Calculated properties

With DFT-r2SCAN, we obtain for Bi at the Ge position in Ge3La4 (I-43d) (sublattice concentration 1/12) a ΔE_sub of -0.26 eV.
With PBEsol+DMFT, we obtain for a neutral Mn-site vacancy in BrCl5MnRb2 (I4mm) (36 atoms/cell) a highest long-lived on-site d-electron moment in the paramagnetic (PM) phase of 3.295 Bohr magnetons and a maximum instantaneous local moment of a d shell of 3.502 Bohr magnetons.
With DFT-r2SCAN, we obtain for Co4NiS8V (R3m) a mean density of states in a window of roughly ±0.4 eV centred on EF of 0.238 states/eV per atom, a spin polarisation near the Fermi level of 0.11 % and a maximum site-projected spin moment of 2.126 Bohr magnetons.
Calculations on BeTe2Zn (Cm) with PET-OMat-S (machine-learned potential) yield a cell volume per atom of 26.1 Å³ per atom.
With PET-MAD-S 1.6 (machine-learned potential), we obtain for Si2Ti2W (P4/mbm) a single-crystal elastic constant C44 of 120.2 GPa, an isotropic Poisson ratio (VRH) of 0.222, a longitudinal wave velocity of the polycrystalline aggregate of 6.558 km s⁻¹, a polycrystalline shear wave velocity of 3.922 km s⁻¹ and a Debye temperature from elastic constants of 528.5 K.
With r2SCAN+D3(BJ), we obtain for Ge2Y3 (P4/mbm) a calculated band gap Eg of 0.00 eV.
With MACE-MPA-0 (machine-learned potential), we obtain for Cu at the Fe position (site 2 of 6) in CoFe9MnPt (P4mm) (sublattice concentration 1/18) a ΔE_sub of 0.67 eV.
With DFT-r2SCAN, we obtain for the (11-20) facet of Co4FeNi3 (R3m) (d_slab = 3.7 Å) (remark: doubtful) a mean density of states in a window of roughly ±0.2 eV centred on EF of 0.835 states/eV per atom and a spin polarisation near the Fermi level of -78.42 %.
With BEEF-vdW, we obtain for a (010) film of MgZrNi2 (about 10 Å thick (on the ordered crystal's own axes), with Cd for the outermost Mg) a work function φ of 4.13 eV.
With PET-OMAD-S (machine-learned potential), we obtain for Hf substituting for Zr in C15 ZrCo2 (Fd-3m) (1 in 8) a ΔE_sub of -0.11 eV.
Calculations on GaInRh3S2 (R-3m) with DFT-r2SCAN yield an E_f of -0.58 eV atom⁻¹.
With DFT-PBEsol, we obtain for the (001) surface of Fe3Pt2 (I4/mmm) (9.2 Å film) a magnetic moment per atom of 1.91 μB per atom.
Calculations on a neutral H interstitial defect in vanadium disilicide (I4/mmm) (27-atom host supercell, V-rich regime) with DFT (LDA) (remark: doubtful: it includes the strain energy of another functional's geometry) yield an E_form of -0.10 eV.
With DFT-PBEsol, we obtain for Cu4Se5Si2Te (P1) an alloy formation enthalpy from the Cc parent compounds Cu2SiSe3 and Cu2SiTe3 of 14.06 meV per atom.
With vdW-DF3-opt1, we obtain for a neutral Ga-on-Pt antisite (next to 2 Ga, 8 Pt and 2 Ti) in GaPt6Ti (P4/mmm) (pure-element reservoirs, 32-atom supercell) (remark: doubtful: it includes the strain energy of another functional's geometry) an E_form of -0.27 eV.
Calculations on a neutral Sb-site vacancy (next to 10 Ti) in Sb5Ti10Zn (C2) (32 atoms/cell) with r2SCAN+SOC (remark: doubtful: the average over energy may be far from the value at the Fermi level itself, and can even change the other way) yield a mean density of states in a window of roughly ±0.4 eV centred on EF of 0.902 states/eV per atom.
With DFT-PBEsol, we obtain for a neutral Ge interstitial in Ge4PdRh3Sr2 (P-4m2) (30 atoms/cell) a mean density of states in a window of roughly ±0.4 eV centred on EF of 0.519 states/eV per atom.
Calculations on CuPtTe4 (P2/m) with DFT-PBEsol yield a mean density of states in a window of roughly ±0.4 eV centred on EF of 0.522 states/eV per atom.
Calculations on Nb10Ta (C2/m) with DFT-r2SCAN yield a lattice parameter a of 16.86 Å, a unit-cell parameter b of 3.292 Å, a length of lattice vector c of 7.417 Å, a ρ_calc of 9.302 g/cm^3, an average nearest-neighbour interatomic distance of 2.848 Å and an interaxial angle β in the conventional cell of 105.7 degrees.
With DFT-r2SCAN, we obtain for Nb at the Ta position in CoTa2 (I4/mcm) (sublattice concentration 1/16) a ΔE_sub of 0.12 eV.
Calculations on Ni6W7 (R-3m) with DFT-r2SCAN yield a lattice parameter a of 4.755 Å, a length of lattice vector c of 26.24 Å, a ρ_calc of 15.89 g/cm^3, an average nearest-neighbour interatomic distance of 2.482 Å and a shortest interatomic contact of 2.352 Å.
With DFT-PBEsol, we obtain for a (110) film of YScCu (about 12 Å thick (on the ordered crystal's own axes), with Ag for the outermost Cu) a work function φ of 3.28 eV.
With r2SCAN+D4, we obtain for the (100) facet of LiO2RbZn (C2/m) (d_slab = 14.3 Å) a γ_surf of 0.71 J m-2.
With DFT-HSE06, we obtain for a neutral Ag-on-Al antisite in AgAl2LiSe4 (I-42m) (pure-element reservoirs, 40-atom supercell) (remark: doubtful: it includes the strain energy of another functional's geometry) an E_form of 4.20 eV.
With r2SCAN+SOC, we obtain for Hg at the Au position in AuBi3Ca4 (P4/mmm) (sublattice concentration 1/4) a ΔE_sub of 0.30 eV.
Experiment gives CuGaSe2 (I-42d) an electron affinity of 4 eV. With DFT-PBEsol, we obtain for the (110) facet of chalcopyrite copper gallium diselenide (d_slab = 7.9 Å) an electron affinity (EA) of 4.07 eV.
Calculations on a neutral Cr vacancy (site 1 of 2) in Cr5MnSi2 (P-4m2) (32-atom cell, from the pure elements) with DFT-r2SCAN (remark: doubtful) yield an E_form of 1.17 eV.
With DFT-r2SCAN, we obtain for Se at the P position (8-fold site) in CsP3Zn4 (P4/mmm) (sublattice concentration 1/12) a lattice parameter a of 4.134 Å, a length of lattice vector c of 10.26 Å, a mean dopant–neighbour distance over the 8 closest atoms of 2.736 Å and a relative variation of the volume per atom of 2.230 %.
With DFT-PBEsol, we obtain for Ga at the Au position in Au12Ge (Im-3) (sublattice concentration 1/24) (remark: doubtful) a ΔE_sub of -0.76 eV.
Calculations on Cr at the Fe position (site 1 of 2) in CuFe3Pt4 (P4/mmm) (doped with 8.33% chromium) with DFT-PBEsol (remark: doubtful) yield a mean density of states in a window of roughly ±0.4 eV centred on EF of 0.751 states/eV per atom, a spin polarisation near the Fermi level of -29.98 %, a total spin magnetic moment of the cell of 34.4 Bohr magnetons and a maximum site-projected spin moment of 3.012 Bohr magnetons.
Calculations on Rb2Na2ThO4 (C2/m) with DSH yield a calculated largest spacing between adjacent energy levels near the Fermi level of 5.181 eV and a calculated E_LUMO − E_HOMO of 5.181 eV.
With BEEF-vdW, we obtain for the (10-10) surface of Ru3Ir2Co (P-3m1) (6.9 Å film) a mean density of states in a window of roughly ±0.2 eV centred on EF of 1.383 states/eV per atom, a spin polarisation near the Fermi level of -5.64 % and a maximum site-projected spin moment of 1.577 Bohr magnetons.